formula  method  W_sep [J m-2]  work of adhesion (capped at twice the metal surface energy) [J m-2]  interface distance d_int [Å]
nickel monoaluminide (110) coating on ditungsten carbide (101)  r2SCAN+rVV10  3.31  3.31  1.93